DFT results

formula	case	method	remark	Na 1s BE shift referenced to the sodium-on-magnesium defect with charge -1 [eV]
rock-salt MgO	vacancy-sodium pair (V_O–Na_Mg), charge -1, atom: Na with 5 O at 2.22 to 2.24 Å, part of the defect	PBEsol ΔSCF on r2SCAN geometries	such values missed their lab check, which had only other elements	-0.14